compound; symmetry; functional; result
Sc4AsTe2S; P2/m, No. 10; r²SCAN; N(E_F) 0.47 per eV per atom
VBaTlO4; Pnma, No. 62; r²SCAN; "shear modulus G 18.1 GPa; E-modulus 48.7 GPa; Poisson's ratio ν 0.35; density 6.21 g/cm3; bulk modulus of elasticity 53.3 GPa; universal anisotropy index (5G_V/G_R + K_V/K_R − 6) 2.9"